Simulation summary

When Ta$_3$As$_2$ in P4/m is calculated with SevenNet-l3i5 (machine-learned potential), the Hill-averaged shear modulus G$_H$ is 54.87 GPa, the modulus of elasticity (Hill average) is 149.6 GPa, the single-crystal elastic constant C11 is 255.2 GPa, the single-crystal elastic constant C12 is 151.7 GPa, the single-crystal elastic constant C13 is 149.5 GPa and the single-crystal elastic constant C33 is 232.2 GPa.
When LaGaO$_3$ in Imma is calculated with PET-OMat-S (machine-learned potential), the Hill-averaged shear modulus G$_H$ is 68.00 GPa, the modulus of elasticity (Hill average) is 178.4 GPa, the Hill-averaged Poisson ratio is 0.312, the polycrystalline longitudinal sound velocity is 5.968 km/s, the polycrystalline transverse sound velocity is 3.121 km/s and the Debye temperature from elastic constants is 451.4 K.
We ran PBEsol on AgIn$_2$AsS$_2$ in I$\bar{4}$m2 and found that its Hill-averaged shear modulus G$_H$ is 18.34 GPa, its modulus of elasticity (Hill average) is 49.93 GPa, its single-crystal elastic constant C11 is 95.40 GPa, its single-crystal elastic constant C12 is 35.68 GPa, its single-crystal elastic constant C13 is 51.36 GPa and its single-crystal elastic constant C33 is 72.53 GPa.
When NbB in Pnma is calculated with PET-OMat-S (machine-learned potential), the Hill-averaged shear modulus G$_H$ is 189.3 GPa, the modulus of elasticity (Hill average) is 457.6 GPa, the Hill-averaged Poisson ratio is 0.209, the polycrystalline longitudinal sound velocity is 8.315 km/s, the polycrystalline transverse sound velocity is 5.045 km/s and the Debye temperature from elastic constants is 733.6 K. In the lab, NbB (Cmcm) shows a Debye temperature of 566 K (calorimetric, traces of Nb3B2, low-temperature specific heat).
We ran rVV10 on NaNCO in Cmcm and found that its Hill-averaged shear modulus G$_H$ is 13.22 GPa, its modulus of elasticity (Hill average) is 34.80 GPa, its Hill-averaged Poisson ratio is 0.317, its polycrystalline longitudinal sound velocity is 5.077 km/s and its polycrystalline transverse sound velocity is 2.631 km/s.
We ran PET-OMat-S (machine-learned potential) on Mg2Zn2STe3 in R3m and found that its Hill-averaged shear modulus G$_H$ is 15.38 GPa, its modulus of elasticity (Hill average) is 40.84 GPa, its single-crystal elastic constant C11 is 59.32 GPa, its single-crystal elastic constant C12 is 29.26 GPa, its single-crystal elastic constant C13 is 24.58 GPa and its single-crystal elastic constant C33 is 80.70 GPa.
We ran PET-MAD-S 1.6 (machine-learned potential) on Au$_8$Ag$_3$ in C2/m and found that its Hill-averaged shear modulus G$_H$ is 24.67 GPa, its modulus of elasticity (Hill average) is 69.04 GPa, its Hill-averaged Poisson ratio is 0.399, its polycrystalline longitudinal sound velocity is 3.014 km/s, its polycrystalline transverse sound velocity is 1.235 km/s and its Debye temperature from elastic constants is 159.6 K.
We ran PET-MAD-S 1.6 (machine-learned potential) on CsLiZnF$_6$ in P$\bar{3}$1c and found that its Hill-averaged shear modulus G$_H$ is 10.76 GPa, its modulus of elasticity (Hill average) is 27.88 GPa, its single-crystal elastic constant C11 is 39.38 GPa, its single-crystal elastic constant C12 is 18.13 GPa, its single-crystal elastic constant C13 is 14.06 GPa and its single-crystal elastic constant C33 is 34.41 GPa.
When Fe$_5$Ge in P4/mmm is calculated with PET-OMat-S (machine-learned potential), the Hill-averaged shear modulus G$_H$ is 60.23 GPa, the modulus of elasticity (Hill average) is 157.1 GPa, the single-crystal elastic constant C11 is 163.7 GPa, the single-crystal elastic constant C12 is 97.69 GPa, the single-crystal elastic constant C13 is 119.4 GPa and the single-crystal elastic constant C33 is 233.8 GPa.
We ran PET-MAD-S 1.6 (machine-learned potential) on V$_3$Si$_5$Ge in C2 and found that its Hill-averaged shear modulus G$_H$ is 145.4 GPa, its modulus of elasticity (Hill average) is 339.2 GPa, its Hill-averaged Poisson ratio is 0.166, its polycrystalline longitudinal sound velocity is 8.264 km/s, its polycrystalline transverse sound velocity is 5.229 km/s and its Debye temperature from elastic constants is 734.2 K.
When NaO in Cmce is calculated with SevenNet-0 (machine-learned potential), the Hill-averaged shear modulus G$_H$ is 20.21 GPa, the modulus of elasticity (Hill average) is 52.57 GPa, the Hill-averaged Poisson ratio is 0.301, the polycrystalline longitudinal sound velocity is 5.484 km/s, the polycrystalline transverse sound velocity is 2.927 km/s and the Debye temperature from elastic constants is 406.6 K.
When SrCaPtCuAl$_4$ in C2 (C2 order) is calculated with PET-OMAD-S (machine-learned potential), the Hill-averaged shear modulus G$_H$ is 38.23 GPa, the modulus of elasticity (Hill average) is 93.25 GPa, the highest zone-center phonon frequency of the computed cell is 341.0 cm⁻¹, the energy relative to the Amm2 ordering is 2.992 meV/atom, the Hill-averaged Poisson ratio is 0.220 and the polycrystalline longitudinal sound velocity is 4.587 km/s.
When Gd$_2$Pt$_5$Si$_2$ in P4/mmm is calculated with SevenNet-0 (machine-learned potential), the Hill-averaged shear modulus G$_H$ is 37.71 GPa, the modulus of elasticity (Hill average) is 105.0 GPa, the single-crystal elastic constant C11 is 197.9 GPa, the single-crystal elastic constant C12 is 128.6 GPa, the single-crystal elastic constant C13 is 146.4 GPa and the single-crystal elastic constant C33 is 233.6 GPa.
When Mg$_5$Ag$_6$Ga in Immm is calculated with PET-MAD-S 1.6 (machine-learned potential), the Hill-averaged shear modulus G$_H$ is 28.29 GPa, the modulus of elasticity (Hill average) is 74.76 GPa, the Hill-averaged Poisson ratio is 0.321, the polycrystalline longitudinal sound velocity is 4.042 km/s, the polycrystalline transverse sound velocity is 2.074 km/s and the Debye temperature from elastic constants is 265.7 K.
When VRh$_8$ in I4/mmm is calculated with GFN1-xTB (tight binding), the Hill-averaged shear modulus G$_H$ is 106.1 GPa, the modulus of elasticity (Hill average) is 268.4 GPa, the single-crystal elastic constant C11 is 331.8 GPa, the single-crystal elastic constant C12 is 98.64 GPa, the single-crystal elastic constant C13 is 137.4 GPa and the single-crystal elastic constant C33 is 303.3 GPa.
When Hf2TaNbCr8 in P-4m2 is calculated with MACE-MPA-0 (machine-learned potential), the Hill-averaged shear modulus G$_H$ is 70.79 GPa, the modulus of elasticity (Hill average) is 190.2 GPa, the single-crystal elastic constant C11 is 303.0 GPa, the single-crystal elastic constant C12 is 141.2 GPa, the single-crystal elastic constant C13 is 164.8 GPa and the single-crystal elastic constant C33 is 279.7 GPa.